indium gallium oxide (amorphous, 1 In per 5 Ga), O atom (bonded to 1 In and 2 Ga; 3.39 Å from the defect) (the higher in shift of 2 such) at interstitial H (charge -1; as a hydroxyl; nearest metals Ga at 2.6 Å, Ga at 2.6 Å, Ga at 2.7 Å, Ga at 2.8 Å and Ga at 3.0 Å) | r2SCAN (remark: not checked against measurements; a learned potential made the glass; metals trap two of the electrons, and in HSE06 such forms are almost never as stable as charge +1; includes a lasting rearrangement of the glass; without the cell's charged background, about 0.2 eV higher per unit of positive charge; with the core hole its sign may differ) | initial-state ΔBE(O 1s) vs. the O mean in the defect-free film 0.00 eV | initial-state chemical shift of the O 1s XPS binding energy from the same atom's defect-free value 0.16 eV
the gas-phase dissociative ionization e⁻ + B(OEt)3 → B(OEt)2 + OEt⁺ (rearranged) + 2 e⁻ | CCSD(T)//ωB97X-D3(BJ) (remark: not checked against measurements) | 0 K thermochemical limit for the reaction 12.16 eV
tetragonal Pt₂Si (I4/mmm, #139), unsupported (001) film with a thickness of 1.29 nm, made, 9 atomic layers, Si-terminated on both sides, T = 300 K, transport along [010] | r2SCAN (remark: not checked against measurements) | width-normalised Sharvin conductance GSh/W 6.56 G₀/nm | Sharvin conductance per unit cross section GSh/A 0.393 ×10¹⁵ S/m² | (G_bal/A)/(G_bal/A)_bulk 0.791 | bulk-normalized conductivity (CRTA, same τ as bulk) 0.521
bare (0001) β-Si₃N₄, surface Si atom (bonded to 3 N, and to Cl of the adsorbate; 0.2 Å below the adsorbate-free surface's top heavy atom) beside reacted SiHCl3 (split into Cl2HSi (on N and Si) and Cl (on Si)), adsorbate coverage of 0.67 per nm² | r2SCAN ΔSCF on r2SCAN+rVV10 geometries (remark: its lab check passed, but had no case like this; the surface is metastable, as it has a lower form; other products may be lower) | Si 2p3/2 core ionization energy (relative to the vacuum level of the surface with no adsorbate, calibrated using one experimental peak) 107.95 eV | Si 2p3/2 CLS relative to the substrate component 1.14 eV | Si 2p3/2 XPS shift due to initial-state effects, measured from the substrate's own peak 1.11 eV | ΔBE_final(Si 2p3/2) vs. substrate peak 0.03 eV
amorphous multicomponent oxide with In, Ga and Zn cations in a mole ratio of 5:1:6, O atom (bonded to 1 In, 1 Ga and 2 Zn at 1.90 to 2.18 Å), quenched structure 5, no defects | r2SCAN with semicore states (remark: such values missed their lab check; a learned potential made the glass) | oxygen-17 quadrupolar coupling C_Q 2.67 MHz
thermal, non-plasma ALD of ruthenium films on Ru(101̄5) from Ru(cymene)(chd), O₃ and H₂ in sequence, doses: 10 Pa for 2 s then 100 Pa for 10 s then 100 Pa for 10 s, with 5 s purges, chd: 1,3-cyclohexadiene, cymene: p-cymene | a mean-field microkinetic model on optB88-vdW//rev-vdW-DF2 (worse than guessing on published processes) (remark: this model missed its lab check; every site acts as a step edge in the model; the precursor already loosens a ligand as it lands; the model has no sink for the precursor's carbon, so any that stays limits growth; self-limited growth; growth that counts as self-limited may still rise with the dose) | net growth per cycle (GPC) of Ru at 400 °C 3.5 atoms/nm²
the gas-phase reaction Zn(C2H5)2 → Zn(C2H5) + C2H5 | optB88-vdW//PBE0-D3(BJ) (remark: not checked against measurements) | molar enthalpy of reaction at 298 K 250.6 kJ mol⁻¹
monoclinic HfO₂, Lu-Y pair (Lu_Hf–Y_Hf), charge -1, spin 1/2, about C1 symmetry, nucleus: O with 1 Hf at 2.10 Å, 1 Lu at 2.24 Å and 1 Y at 2.34 Å, with the most spin | HSE06 (remark: this charge is never the stable one) | oxygen-17 hyperfine interaction tensor eigenvalue closest to zero 80.1 MHz | principal component of A(¹⁷O) with the second-largest magnitude 80.2 MHz | ¹⁷O principal hyperfine coupling constant (largest in magnitude) -287 MHz | core-polarisation term of the isotropic ¹⁷O HFCC 103 MHz
aqueous Si-N bond scission in Si(NH₂)₂F-N(SiH₃)₂ (a cluster representing silicon nitride) by H₃PO₄ in the presence of H₃O⁺, 3 extra explicit H2O, [preassociated etchant] = 1 M, associative mechanism | ωB97M-V/SMD//B3LYP-D4 (remark: this method missed its lab check) | G(TS5) − G(separated reactants) at 25 °C for the step with 2 H transfers -56.1 kJ mol⁻¹ | free-energy difference at 25 °C (fifth intermediate, an adduct, minus separated reactants) -93.9 kJ mol⁻¹ | relative free energy of TS6 (Si-N scission, 25 °C, isolated reactants = 0) -73.0 kJ mol⁻¹ | product-complex free energy at 25 °C, referenced to the free reactants -94.6 kJ mol⁻¹
2H-WSe2 (P63/mmc), O on Se's site next to a vacancy of Se, 2H polytype, at the measured lattice, charge 0, C3v symmetry, local vibrational mode: the 2nd highest of 2, 2-fold degenerate | r2SCAN | isotopic shift in harmonic frequency when the defect's ¹⁶O is replaced by ¹⁸O -26.9 cm^-1
gaseous AlMe2(NH2), name: amidodimethylaluminium | G0W0@ωB97X-D3(BJ)//ωB97X-D3(BJ) | negative of the energy of occupied level 1 relative to vacuum, counted from the highest, degenerate levels grouped 9.8 eV
anatase TiO2 with 1 Gd for Ti and 1 F for O in 16 formula units, lowest arrangement found, stress-free, space group Pm, the ideal anatase cell's axes a ≤ b | PBEsol (remark: the same calculation in PBEsol on the r2SCAN+rVV10 structure missed its lab check; functionals give different space groups) | electronic contribution to the permittivity along a 6.29 | ε^∞_bb 6.46 | ε^∞_cc 5.93